Simulation summary

We ran HISS on a (11-20)-oriented trigonal Zn3S2Te surface (No. 156) (d_slab = 4.0 Å) and found that its calculated min. direct gap is 4.105 eV.